First-principles data

GFN1-xTB (tight binding) run on trigonal Ga₂InP₃ (P3m1, trigonal), ε_biax = +0.8% in the (0001) plane finished: ΔE vs. the undeformed cell = 1.287 meV/atom, average in-plane stress (tensile positive) = 1.095 GPa
HSE06 run on hexagonal ZnAgHf (P6̄m2, hexagonal) (remark: without LO-TO splitting) finished: highest phonon wavenumber at q = 0 (without LO–TO splitting) = 188 cm^-1
SevenNet-l3i5 (machine-learned potential) run on rhombohedral NiCo₂Ge₂ (R3m, rhombohedral), +1.6% [112̄0] uniaxial strain finished: minimum optical phonon frequency ω_min at the Γ point (imaginary modes negative) = 130.8 cm^-1
HLE16 run on trigonal Sr₄B₂O₆BrCl (P3m1, trigonal), fixed Ba₄B₂O₆BrCl cell finished: mean clamped-ion dielectric constant = 2.404, zero-frequency electronic refractive index (directional average) = 1.550, birefringence (ne − no) = -0.078
DD-RSH-CAM run on rhombohedral SnLa₂SrO₆ (R3̄, rhombohedral), -4.5% [112̄0] uniaxial strain finished: theoretical minimum direct energy gap = 7.216 eV
PBEsol run on cubic AlZnRhIr (F4̄3m, cubic) (remark: without LO-TO splitting) finished: highest phonon wavenumber at q = 0 (without LO–TO splitting) = 313 cm^-1
PBEsol run on monoclinic Sr₃BaC₈ (C2, monoclinic) finished: GH = 11.62 GPa, VRH-averaged elastic modulus E = 32.29 GPa, highest zone-center phonon frequency of the computed cell = 1873 cm^-1, enthalpy of mixing ΔH_mix from the C2/c end members BaC₂ and SrC₂ = 4.442 meV/atom, polycrystalline Poisson's ratio ν (Hill average) = 0.390, speed of sound (longitudinal, polycrystalline) = 4.292 km s⁻¹
PBEsol run on monoclinic ZnN₂ (C2/m, monoclinic), fixed HgN₂ cell finished: average nearest-neighbor distance = 1.853 Å, mean bond length between the Zn site and its 10 nearest neighbours = 3.493 Å
r²SCAN run on rhombohedral Mg₆SeTe₅ (R3, rhombohedral), ε_biax = +3% in the (101̄0) plane finished: ΔE vs. the undeformed cell = 11.26 meV/atom, average in-plane stress (tensile positive) = 1.874 GPa
rVV10 run on trigonal Sn₃HfS₃Se₅ (P3m1, trigonal) (remark: without LO-TO splitting) finished: highest phonon wavenumber at q = 0 (without LO–TO splitting) = 300 cm^-1
r²SCAN+D3(BJ) run on YHBr2 (P63/mmc), -1.2% biaxial strain in the (0001) plane finished: average volume per atom = 21.7 A^3/atom
r²SCAN run on orthorhombic Zn₂MgO₃ (Immm, orthorhombic) finished: calculated density = 5.865 g/cc, average nearest-neighbor distance = 2.113 Å, cell length a = 3.007 Å, unit cell dimension b = 4.246 Å, c-axis length = 9.004 Å, mean bond length between the Zn site and its 4 nearest neighbours = 2.127 Å
r²SCAN run on hexagonal AlAgV₄C₂ (P6̄m2, hexagonal) finished: electronic density of states near the Fermi level (within about 0.2 eV) = 0.557 states/eV per atom
r²SCAN+D3(BJ) run on monoclinic ZnCd₃Mg₂O₆ (C2, monoclinic) finished: highest zone-center phonon frequency of the computed cell = 649.5 cm^-1, enthalpy of mixing ΔH_mix from the P4̄m2 end members Mg₅ZnO₆ and Cd₅ZnO₆ = 3.853 meV/atom
r²SCAN run on tetragonal PbMnAg₂Se₄ (I4̄2m, tetragonal) finished: minimum optical phonon frequency ω_min at the Γ point (imaginary modes negative) = 35.96 cm^-1
MACE-MPA-0 (machine-learned potential) run on trigonal VMoCr₂N₄ (P3m1, trigonal) finished: K0 = 312 GPa
LDA run on CdI2-type VI2 (P-3m1) finished: largest local spin magnetic moment μ_spin = 3.005 μ_B
LDA run on orthorhombic IrNiRu₂Sr₂As₄ (C222, orthorhombic) finished: electronic density of states near the Fermi level (within about 0.2 eV) = 0.578 states/eV per atom
rev-vdW-DF2 run on rhombohedral WSTe (R3m, rhombohedral) finished: average volume per atom = 21.4 A^3/atom
AM05 run on Cs2POF5 (I4mm) finished: electron effective mass = 0.55 m_e
SG4 run on rhombohedral Ag₈SF₆ (R3̄, rhombohedral) finished: second-order elastic constant C44 = 10.05 GPa, polycrystalline Poisson's ratio ν (Hill average) = 0.455, speed of sound (longitudinal, polycrystalline) = 3.344 km s⁻¹, polycrystalline transverse sound velocity = 0.963 km s⁻¹, Debye temperature derived from elastic moduli = 130.8 K
LDA run on Ta2V2WCr (P4mm) finished: formation energy from the elements = -0.01 eV atom⁻¹
revTPSS run on orthorhombic ZrB (Cmcm, orthorhombic) finished: electronic density of states near the Fermi level (within about 0.2 eV) = 0.733 states/eV per atom, Fermi-surface average of vF = 3.574 10⁵ m/s
vdW-DF-cx run on SnSi3 (P3m1), -3% uniaxial strain along [0001], other dimensions held finished: theoretical electronic band gap = 0.00 eV
MACE-MPA-0 (machine-learned potential) run on tetragonal Ga₃Ag₂Ta (P4mm, tetragonal) (remark: without LO-TO splitting) finished: highest phonon wavenumber at q = 0 (without LO–TO splitting) = 162 cm^-1
optB88-vdW run on trigonal SnSi₃Ge₄ (P3m1, trigonal), external pressure of 1.5 GPa finished: electronic density of states near the Fermi level (within about 0.2 eV) = 0.112 states/eV per atom
r²SCAN+D3(BJ) run on RbCsCd2As2 (P-3m1), on the lattice of RbCsZn2As2 finished: theoretical minimum direct energy gap = 0.384 eV
r²SCAN run on tetragonal Mo₂NbTa (P4/mmm, tetragonal) finished: formation energy from the elements = -0.17 eV atom⁻¹
HSE06+D3(BJ) run on tetragonal BiIn₄Sb₃ (I4mm, tetragonal) finished: theoretical electronic band gap = 0.00 eV
PBEsol run on cubic GaAs, shear strain of +4.5% between the [001] and [110] directions finished: minimum optical phonon frequency ω_min at the Γ point (imaginary modes negative) = 255.7 cm^-1
HSE06 run on trigonal AlB₂P₃ (P3m1, trigonal), +1.5% axial strain along [0001] at fixed cross-section finished: theoretical minimum direct energy gap = 2.210 eV, ΔE vs. the undeformed cell = 3.318 meV/atom, σ (uniaxial, tension positive) = 4.963 GPa
PBEsol run on orthorhombic Hg₂MgTe₃ (Imm2, orthorhombic), external pressure of 6 GPa finished: average volume per atom = 30.4 A^3/atom